Calculated properties

[HSE] h-BN [P63/mmc], C on B's site next to N on B's site, at the measured lattice, charge 0, spin 1/2, about C1 symmetry, nucleus: B with 3 N at 1.43 to 1.44 Å, 2.42 Å from the atom with the most spin, the higher in isotropic coupling's size of 2 such (remark: in a test radical the isotropic part was over 25% off the all-electron value): isotropic hyperfine parameter a for ¹¹B = 17.1 MHz, ¹¹B anisotropic hyperfine constant b (A∥ = a + 2b) = 2.77 MHz